Simulation summary

Compound & System & Theory & Remark & Nearest-neighbor O-Rh distance (shortest) [Å] & Bader partial charge on the O solute [e] & Solute-induced expansion normal to the boundary (relative to the clean boundary) [Å] \\
\hline
O solute at the fcc Rh Σ3 (111)[11̄0] STGB (coherent twin) & interstitial, 1.33 solute atoms/nm² & DFT (r2SCAN) & the solute's site lies off the boundary plane & 1.91 & -0.87 & 0.09 \\